First-principles data

Formula & Space group & Theory & ΔHf [eV/atom] \\
\hline
Ca2PdRh3Ge2P2 & C2 & DFT-PBEsol & -0.90 \\